1. orthorhombic BaMgO2 (010) (space group No. 62), slab thickness = 8.7 Å: MS0 (remark: doubtful: it includes the strain energy of another functional's geometry) surface energy 1.16 J/m²
2. trigonal InGa3Al2N6 (space group No. 157): PBEsol+D3 calculated widest gap near the Fermi level 2.166 eV, calculated gap between filled and empty levels 2.166 eV
3. tetragonal Rb2HfClBr5 (space group No. 107), Se substituting for Br (SeBr) (5-fold site), 1/20 substitution: DFT (PBEsol) (remark: doubtful) calculated widest gap near the Fermi level 1.753 eV
4. tetragonal CrIr2Rh (space group No. 139), neutral Cr vacancy defect (VCr), 32-atom host supercell, chemical potentials taken from the elemental phases: SevenNet-0 (machine-learned potential) defect formation energy 2.36 eV
5. SrMnNiAs2 (space group I-4m2), Co substituting for Mn, 1 in 5: DFT (r2SCAN) lattice constant a 4.024 Å, mean distance from the doped site to its 4 nearest neighbours 2.316 Å, change in volume per atom -1.603 %
6. Ba3IrO7 (space group P4/mbm): DFT-LDA net moment 0.05 μB per atom
7. Hf2TiN2O3 (space group Amm2): DFT (r2SCAN) lattice constant a 10.42 Å, lattice constant b 3.934 Å, lattice constant c 10.20 Å, density 7.640 g/cm³, mean distance to the nearest neighbour 2.029 Å, mean distance from Ti to its 6 nearest neighbours 2.066 Å
8. monoclinic Pd11In5 (space group No. 10): DFT (r2SCAN) density of states within about 0.4 eV of the Fermi level 0.349 states/eV per atom
9. orthorhombic YRu2CP (space group No. 63): r²SCAN+SOC energy of formation -0.81 eV per atom
10. MgCr5Se8 (space group F-43m): TPSS net moment 1.14 μB per atom
11. tetragonal Ti2FePt (space group No. 123): DFT (PBEsol) elastic Debye temperature 325.8 K
12. rhombohedral Y4Pd2Ag (space group No. 166): PET-OMat-S (machine-learned potential) bulk modulus 67 GPa
13. Na2AgP (space group Cmcm), Cd substituting for Na, 1 in 16: DFT (PBEsol) substitution energy 1.12 eV
14. monoclinic HgAl2Se2 (space group No. 12): PET-MAD-S 1.6 (machine-learned potential) shear modulus (Hill average) 10.49 GPa, Young's modulus (Hill average) 26.39 GPa, Poisson's ratio (Hill average) 0.257, longitudinal speed of sound in a polycrystal 2.563 km/s, transverse speed of sound in a polycrystal 1.466 km/s, elastic Debye temperature 159.6 K
15. trigonal Ca2MnO3 (space group No. 164), Bi substituting for Mn (BiMn), 1/4 substitution: DFT (PBEsol) largest spin moment on one atom 4.256 μB
16. monoclinic VNi2Ge (space group No. 11): DFT (r2SCAN) energy of formation -0.22 eV per atom
17. K4PbF6 (space group R-3c), neutral Cu interstitial, 44-atom cell: CAM-B3LYP (remark: doubtful) calculated widest gap near the Fermi level 4.439 eV
18. rhombohedral Ni5Sn (space group No. 155), Zn substituting for Ni (ZnNi) (next to 9 Ni and 3 Sn), 1/20 substitution: PET-OMat-S (machine-learned potential) substitution energy -0.15 eV
19. orthorhombic SbAsTe3 (space group No. 62): HSE06+D3 lattice constant a 10.22 Å, lattice constant b 4.103 Å, lattice constant c 14.79 Å, density 6.207 g/cm³, mean distance to the nearest neighbour 2.800 Å, mean spacing of the layers 7.394 Å
20. lisiguangite (CuPtBiS3), (001)-oriented surface, slab thickness = 18.7 Å: HISS calculated smallest direct gap 1.916 eV
21. tetragonal AuCu4 (110) (space group No. 139), slab thickness = 5.8 Å: OFR2 density of states within about 0.2 eV of the Fermi level 0.343 states/eV per atom
22. CeCoSi (space group P4/nmm), neutral Ce-on-Co antisite, 24-atom cell: DFT (PBEsol) mean outward shift of the defect site's first shell of neighbours 0.379 Å, largest shift of a host atom 0.386 Å
23. tetragonal MgIn5Se8 (space group No. 119), neutral In vacancy defect (VIn) (4-fold site), cell size N_atoms = 28: HISS density of states within about 0.4 eV of the Fermi level 0.445 states/eV per atom
24. monoclinic K4InBrCl4 (space group No. 8): vdW-DF2 (remark: doubtful: it includes the strain energy of another functional's geometry) energy of formation -2.16 eV per atom
25. monoclinic GeAsSe (space group No. 12), nanosheet, 2 ML: DFT-LDA ionization potential 4.62 eV
26. monoclinic In3Al2P5 (110) (space group No. 12), slab thickness = 14.1 Å: DFT (PBEsol) work function 4.93 eV
27. tetragonal Mg4ZrZn5 (space group No. 123): PET-OMat-S (machine-learned potential) lowest optical phonon at the zone centre (negative if imaginary) 56.98 cm⁻¹
28. orthorhombic La2In (001) (space group No. 62), slab thickness = 9.8 Å: DFT (PBEsol) mean distance to the nearest neighbour 3.202 Å, distance between the film's outermost nuclei 8.092 Å, shortest distance between two atoms 3.136 Å
29. trigonal Ti3Pd4In2 (10-10) (space group No. 164), slab thickness = 3.8 Å: hybrid DFT (HSE06) density of states within about 0.2 eV of the Fermi level 0.355 states/eV per atom, spin polarisation near the Fermi level -8.00 %, largest spin moment on one atom 1.096 μB
30. NbIr (space group Pmma), (100) surface, 13.7 Å film: rev-vdW-DF2 (remark: doubtful: it includes the strain energy of another functional's geometry) surface energy 2.53 J/m²
31. hexagonal Zr2S (space group No. 194), neutral Zr vacancy defect (VZr), 24-atom cell, S-rich growth conditions: DFT (PBEsol) defect formation energy 1.46 eV
32. β-TeI (space group No. 12), nanosheet, 2 ML: PET-MAD-S 1.6+D3(BJ) (machine-learned potential) cleavage energy 0.24 J/m²